Simulation summary

LDA predicts that HgTl4P4Te (R3m, no. 160) has a formation energy from the elements of 0.15 eV atom⁻¹.